SrAuP (Cmc21), (100) surface, 12.0 Å film by DFT-PBEsol => electron affinity 3.78 eV
PtSe2Br2 (C2/m, #12), two-dimensional (2D) nanosheet, 1 layer by rVV10 => electron affinity 5.32 eV
VAlO4 (001) (C2/m, #12), 12.1 Å film by hybrid DFT (HSE06) => electron affinity 4.60 eV
Sb2Se3, two-dimensional (2D) nanosheet by HISS => electron affinity 3.69 eV
InSbSSe2 (P3m1, #156), two-dimensional (2D) nanosheet, 2 layers by HLE17 (remark: doubtful) => electron affinity 5.49 eV
Ga2Al3As4Sb (Imm2), (010) surface, 6.1 Å film by HISS => electron affinity 4.78 eV
NbNa3Se4 (001) (I-43m, #217), 11.0 Å film by hybrid DFT (HSE06) => electron affinity 4.11 eV
3R-Lu2CCl2, two-dimensional (2D) nanosheet, 1 layer by HSE06+D3 => electron affinity 4.43 eV
VRbBr3, (10-10)-oriented film, about 13 Å thick, with K for the outermost Rb by hybrid DFT (HSE06) (remark: doubtful: this k-mesh is coarse for a metal) => electron affinity 1.55 eV
hexagonal BiK3 (0001) (P63/mmc, #194), 5.4 Å film by HISS+SOC => electron affinity 1.86 eV
GaCsSe2 (001) (C2/c, #15), 11.3 Å film by hybrid DFT (HSE06) => electron affinity 2.36 eV
Fr3OI (10-10) (P63/mmc, #194), 21.1 Å film by hybrid DFT (HSE06) => electron affinity 1.55 eV